Calculated properties

With r²SCAN+rVV10, we obtain for Li2ZrCl6 (P-31m) a bulk modulus B0 of 18 GPa.
Calculations on cubic Cu4(SO4)Te (P2_13, no. 198) with r²SCAN yield a bulk modulus B0 of 59 GPa.
Calculations on Sc2Ru5B4 (Pbam) with r²SCAN yield a bulk modulus B0 of 261 GPa.
With r²SCAN+rVV10, we obtain for tetragonal NaSn4Se5 (I4/m, no. 87) a bulk modulus B0 of 51 GPa.
Calculations on orthorhombic Y3Ni4Zn2 (Amm2, no. 38) with r²SCAN+rVV10 yield a bulk modulus B0 of 102 GPa.
With r²SCAN+rVV10, we obtain for cubic Sb3TeSe3 (I-43m, no. 217) a bulk modulus B0 of 31 GPa.
Calculations on tetragonal Li2MnSiS4 (I-4, no. 82) with r²SCAN yield a bulk modulus B0 of 45 GPa.
Calculations on trigonal Ni2Zn2Ge (P-3m1, no. 164) with r²SCAN yield a bulk modulus B0 of 139 GPa.
Calculations on α-zirconium tetrafluoride with r²SCAN yield a bulk modulus B0 of 106 GPa.
With r²SCAN, we obtain for orthorhombic ZrPdSi (Pnma, no. 62) a bulk modulus B0 of 172 GPa.
With r²SCAN, we obtain for Fe2CoAl (Pmmm) a bulk modulus B0 of 162 GPa.
With r²SCAN+rVV10, we obtain for Hf5GaSn3 (P63/mcm) a bulk modulus B0 of 128 GPa.